## Rh$_{3}$Ir$_{2}$ in #11, (010) slab, 5.7 Å thin film
r2SCAN+SOC results
remark: doubtful
density of states within about 0.2 eV of the Fermi level: 1.386 states/eV per atom

## NiScMg in #63
r²SCAN results
density of states within about 0.2 eV of the Fermi level: 0.610 states/eV per atom

## Pt$_{7}$Hf in #139
r2SCAN+SOC results
density of states within about 0.2 eV of the Fermi level: 0.827 states/eV per atom

## MnCu$_{4}$Se$_{4}$ in #121, (001) slab, 22.2 Å thin film
optPBE-vdW results
density of states within about 0.2 eV of the Fermi level: 0.422 states/eV per atom
spin polarisation near the Fermi level: 84.69 %
largest spin moment on one atom: 3.356 μB

## Ni$_{3}$Ge$_{2}$ in #166, (0001) slab, 18.3 Å thin film
LDA results
density of states within about 0.2 eV of the Fermi level: 0.594 states/eV per atom

## RuMo$_{8}$ in #139
HISS results
density of states within about 0.2 eV of the Fermi level: 0.601 states/eV per atom

## AlAu$_{6}$MgBa$_{2}$, slab model of the (11$\bar{2}$0) surface, film thickness ~10 Å, plane indexed on the ordered lattice, Pt replacing the outermost Au atoms
GAM results
density of states within about 0.2 eV of the Fermi level: 0.361 states/eV per atom

## FeN2 in Pnnm, (010) surface, 9.1 Å film
r²SCAN results
density of states within about 0.2 eV of the Fermi level: 0.269 states/eV per atom
spin polarisation near the Fermi level: -17.78 %
largest spin moment on one atom: 2.273 μB

## D019 PtCo$_{3}$
HSEsol results
density of states within about 0.2 eV of the Fermi level: 0.319 states/eV per atom
spin polarisation near the Fermi level: -49.07 %
largest spin moment on one atom: 2.187 μB

## NbTa$_{2}$CN$_{2}$ in #156
optB88-vdW results
density of states within about 0.2 eV of the Fermi level: 0.411 states/eV per atom

## Ni$_{2}$La$_{3}$Si$_{3}$ in #63, (010) slab, 10.9 Å thin film
HSE results
density of states within about 0.2 eV of the Fermi level: 0.402 states/eV per atom

## ordered Hf$_{0.5}$Ti$_{0.5}$NbGe in #107, (100) slab, 3.8 Å thin film
GGA-PBEsol results
density of states within about 0.2 eV of the Fermi level: 1.412 states/eV per atom

## AgPd$_{2}$Sr$_{2}$ in #127, (100) slab, 11.1 Å thin film
r²SCAN results
density of states within about 0.2 eV of the Fermi level: 0.381 states/eV per atom

## Zn$_{2}$La$_{3}$ in #139, (110) slab, 7.9 Å thin film
GGA-PBEsol results
remark: doubtful
density of states within about 0.2 eV of the Fermi level: 0.896 states/eV per atom

## BiSnIn$_{2}$Au$_{2}$ in #160, (11$\bar{2}$0) slab, 6.9 Å thin film
HSEsol results
remark: doubtful
density of states within about 0.2 eV of the Fermi level: 0.417 states/eV per atom

## Au$_{2}$Ca$_{4}$Sr in #11, (100) slab, 7.6 Å thin film
r²SCAN results
density of states within about 0.2 eV of the Fermi level: 0.727 states/eV per atom

## Zn$_{5}$Pd$_{2}$ in #127, (100) slab, 13.1 Å thin film
HSE results
density of states within about 0.2 eV of the Fermi level: 0.306 states/eV per atom

## Al$_{5}$Pd$_{6}$ in #71, (001) slab, 12.9 Å thin film
HSE results
density of states within about 0.2 eV of the Fermi level: 0.308 states/eV per atom

## CuNi$_{2}$Co in #139
r²SCAN results
density of states within about 0.2 eV of the Fermi level: 0.993 states/eV per atom
mean Fermi velocity: 2.595 10⁵ m/s
spin polarisation near the Fermi level: -72.76 %
largest spin moment on one atom: 2.064 μB

## Ga$_{3}$B$_{2}$P$_{3}$Sb$_{2}$ in #160
GGA-PBEsol results
density of states within about 0.2 eV of the Fermi level: 0.124 states/eV per atom

## CrFe3Sb4 in P-3m1
TM results
density of states within about 0.2 eV of the Fermi level: 0.756 states/eV per atom
spin polarisation near the Fermi level: -15.20 %
largest spin moment on one atom: 2.673 μB

## Al$_{2}$ZnY$_{8}$ in #12, (100) slab, 8.8 Å thin film
HSE results
density of states within about 0.2 eV of the Fermi level: 0.549 states/eV per atom

## Nb2Sn3 in Cmce, (110) surface, 11.2 Å film
r²SCAN results
density of states within about 0.2 eV of the Fermi level: 0.500 states/eV per atom

## Cu$_{8}$Sb in #139, (110) slab, 11.0 Å thin film
r²SCAN results
density of states within about 0.2 eV of the Fermi level: 0.295 states/eV per atom

## Ti$_{2}$Zr$_{2}$C$_{3}$ in #12, (001) slab, 10.5 Å thin film
HSEsol results
density of states within about 0.2 eV of the Fermi level: 0.536 states/eV per atom

## AgCoHf$_{4}$ in #123, (110) slab, 8.9 Å thin film
GGA-PBEsol results
density of states within about 0.2 eV of the Fermi level: 0.867 states/eV per atom
largest spin moment on one atom: 0.000 μB

## vanadium diselenide in #187, 2D form, 4-layer
optB88-vdW results
density of states within about 0.2 eV of the Fermi level: 0.370 states/eV per atom
spin polarisation near the Fermi level: -61.13 %
largest spin moment on one atom: 1.002 μB

## AlFe$_{2}$Mo in #225, (110) slab, 4.1 Å thin film
r²SCAN results
remark: not the ground state; doubtful
density of states within about 0.2 eV of the Fermi level: 0.822 states/eV per atom
spin polarisation near the Fermi level: -55.82 %
largest spin moment on one atom: 2.009 μB

## AuMgBa$_{2}$, slab model of the (110) surface, film thickness ~8 Å, plane indexed on the ordered lattice, Ni replacing the outermost Au atoms
HSE03 results
density of states within about 0.2 eV of the Fermi level: 0.959 states/eV per atom

## Sn$_{6}$MgBa$_{2}$ in #164
r2SCAN+D3(BJ)-ATM results
remark: doubtful
density of states within about 0.2 eV of the Fermi level: 0.415 states/eV per atom

## AlScYMg in #216, (110) slab, 10.0 Å thin film
vdW-DF3-opt2 results
density of states within about 0.2 eV of the Fermi level: 0.996 states/eV per atom

## SnCoIrSc in #216
r2SCAN+rVV10 results
density of states within about 0.2 eV of the Fermi level: 0.308 states/eV per atom
mean Fermi velocity: 5.563 10⁵ m/s
spin polarisation near the Fermi level: 65.81 %
largest spin moment on one atom: 1.396 μB